DFT results

- initially clean TiN(100) with 22.4 F atoms added per nm², recoil ejection of TiF from the surface, T = 0 K, supercell area 0.71 nm², outward normal recoil of the whole TiF species, with its Ti atom 1.77 Å deeper than the topmost atom and 5 Ti–N bonds to the surface: r2SCAN molecular dynamics (remark: not checked against measurements) outward kinetic energy left to the TiF once it has escaped (estimated after a recoil of 14.12 eV) 3.30 eV